First-principles data

| Compound | Symmetry | System | Theory | Remark | Result |
|---|---|---|---|---|---|
| Mg1 Pd12 Sc3 | No. 123 | neutral magnesium antisite on the palladium site (site 1 of 5), 32-atom cell | r²SCAN | - | density of states N(E) averaged over approximately EF ± 0.4 eV 0.587 states/eV per atom |
| Ti3Ni3Ge2Si | P-62m | - | HSE | - | density of states N(E) averaged over approximately EF ± 0.4 eV 0.417 states/eV per atom |
| Y3MoC3 | Cmcm | La substituting for Y (site 1 of 2), 8.33% La | r2SCAN+SOC | - | density of states N(E) averaged over approximately EF ± 0.4 eV 0.388 states/eV per atom |
| Al10 Cu2 Pt3 | No. 12 | neutral aluminum self-interstitial, 45-atom cell | SOGGA | - | density of states N(E) averaged over approximately EF ± 0.4 eV 0.330 states/eV per atom |
| Nb1 Si1 Ti1 | No. 157 | substitutional magnesium impurity at the titanium site, 1 in 9 | optB88-vdW | - | density of states N(E) averaged over approximately EF ± 0.4 eV 0.589 states/eV per atom |
| Al9 Cu1 Mo1 W1 | No. 149 | substitutional gallium impurity at the aluminum site (site 4 of 4), 1 in 27 | GGA-PBEsol | - | density of states N(E) averaged over approximately EF ± 0.4 eV 0.482 states/eV per atom |
| Ag5 In1 | No. 189 | substitutional gallium impurity at the indium site, 1 in 6 | r2SCAN+SOC | - | density of states N(E) averaged over approximately EF ± 0.4 eV 0.269 states/eV per atom |
| W | Pm-3n | In substituting for W (12-fold site), 1 in 32 | r2SCAN+SOC | - | density of states N(E) averaged over approximately EF ± 0.4 eV 0.458 states/eV per atom |
| Au3 Cu7 Ga4 | No. 2 | - | SG4 | - | density of states N(E) averaged over approximately EF ± 0.4 eV 0.299 states/eV per atom |
| C7 Ge1 Si8 | No. 25 | - | GGA-PBEsol | - | density of states N(E) averaged over approximately EF ± 0.4 eV 0.068 states/eV per atom |
| Hf1 Zn3 Zr4 | No. 123 | - | HISS | doubtful: it relaxed to a cell whose proportions differ from the given one's by over 8% | density of states N(E) averaged over approximately EF ± 0.4 eV 0.534 states/eV per atom |
| lautite (CuAsS) | No. 62 | substitutional bromine impurity at the sulfur site, 1 in 8 | r2SCAN+D3(BJ)-ATM | - | density of states N(E) averaged over approximately EF ± 0.4 eV 0.177 states/eV per atom |
| Au2 Ge2 La1 | No. 69 | - | r²SCAN | - | density of states N(E) averaged over approximately EF ± 0.4 eV 0.277 states/eV per atom |
| Ag3 Bi4 Mg1 Sr2 | No. 21 | substitutional sodium impurity at the strontium site, 1 in 6 | r²SCAN | - | density of states N(E) averaged over approximately EF ± 0.4 eV 0.151 states/eV per atom |
| Cu2 Ge1 S1 Te3 Zn1 | No. 8 | substitutional gold impurity at the zinc site, 1 in 4 | HSE12s | - | density of states N(E) averaged over approximately EF ± 0.4 eV 0.209 states/eV per atom |
| ordered Zr0.5Ti0.5N | No. 99 | neutral zirconium antisite on the titanium site (site 3 of 3), 48-atom cell | GGA-PBEsol | - | density of states N(E) averaged over approximately EF ± 0.4 eV 0.385 states/eV per atom |
| Ag2 In4 Sc1 | No. 123 | substitutional gallium impurity at the indium site, 1 in 16 | HSE | - | density of states N(E) averaged over approximately EF ± 0.4 eV 0.306 states/eV per atom |
| Ca3Au4Sn | R-3m | Ga substituting for Sn, 1 in 4 | GGA-PBEsol | - | density of states N(E) averaged over approximately EF ± 0.4 eV 0.399 states/eV per atom |
| In2 Mg1 Sr8 | No. 71 | substitutional tin impurity at the indium site, 1 in 6 | HSE | - | density of states N(E) averaged over approximately EF ± 0.4 eV 0.662 states/eV per atom |
| In1 Pd5 Se1 | No. 123 | substitutional bromine impurity at the selenium site, 1 in 4 | GGA-PBEsol | - | density of states N(E) averaged over approximately EF ± 0.4 eV 0.448 states/eV per atom |
| F6 K2 Na1 Zn1 | No. 87 | substitutional aluminum impurity at the zinc site, 1 in 4 | DFT-LDA | - | density of states N(E) averaged over approximately EF ± 0.4 eV 0.533 states/eV per atom |
| Sb1 Se3 Sn2 Te1 | No. 5 | - | GGA-PBEsol | - | density of states N(E) averaged over approximately EF ± 0.4 eV 0.333 states/eV per atom; energy relative to the composition-weighted average of Sn2SbSe4 and Sn2SbTe4 in their Fdd2 forms 0.707 meV per atom |
| La1 Mg2 Pt2 | No. 69 | - | HSE | - | density of states N(E) averaged over approximately EF ± 0.4 eV 0.406 states/eV per atom |
| Ge2 Nb2 Sc1 Y1 | No. 99 | - | r²SCAN | - | density of states N(E) averaged over approximately EF ± 0.4 eV 0.747 states/eV per atom |